Simulation summary

compound  symmetry  case  method  result
Ti₃Mo₂Si₃C₈  P3m1  Al at the Si position (site 1 of 3), with 8.33% aluminum  DFT (r2SCAN)  near-Fermi-level density of states (DOS, window half-width ≈ 0.4 eV) 0.326 states/eV per atom
CsCaSbCl₆  P312  -  MACE-MPA-0 (machine-learned potential)  bulk modulus B 9 GPa
Ba3Sr2CaO6  C2  -  rigid-ion Morse (force field)  volume per atom 18.2 Å³/atom
Cs2MgCl4  I4/mmm  (100) surface, 12.6 Å film  N12-SX  CBM depth below vacuum 1.30 eV